Calculated properties

When BeZn2P2 in P42/nmc is calculated with an optimally tuned hybrid (PBE-based, with a spin-orbit correction), the calculated E<sub>g</sub>^dir − E<sub>g</sub> (optimally tuned hybrid) is 0.00 eV.